Calculated properties

AgGa2LiSe4 in #121; PET-OMAD-S+D3(BJ) (machine-learned potential) (remark: without LO-TO splitting); top zone-centre optical mode: 414 cm^-1
Al6IrRhTi in #99; PBEsol (remark: without LO-TO splitting); top zone-centre optical mode: 404 cm^-1